First-principles data

r2SCAN+rVV10 run on clean silicon (001) surface with a 2×1 reconstruction, reaction SnCl2(g) → SnCl2* (addition to dangling bonds; the Sn atom bridges the two sites) at neighbouring atoms of two dimers in one row (bare Ge and bare Ge), A = 2.36 nm² per surface cell (remark: other bonds change too; the saddle covers only part of the step; the saddle may be that of another motion) finished: Sn-Ge distance at the transition state (a bond that the reaction forms, shorter of two) = 2.72 Å, Sn-Ge distance at the transition state (a bond that the reaction forms, longer of two) = 3.90 Å, lower bound on the transition state's imaginary frequency = 43 cm-1
HSE06 on r2SCAN geometries run on amorphous In-Ga-Zn oxide (In:Ga:Zn = 1:2:1), O atom (bonded to 2 In, 1 Ga and 1 Zn; to 1 In, 1 Ga and 1 Zn without the defect; 2.68 Å from the defect) at an O vacancy holding two H (charge 0; as two H on metals; the missing O was bonded to 3 In; nearest metals In at 2.1 Å, In at 2.1 Å, In at 2.1 Å, Ga at 3.2 Å and Zn at 3.7 Å) (remark: such values missed their lab check; a learned potential made the glass) finished: quadrupole coupling C_Q of ¹⁷O = 1.42 MHz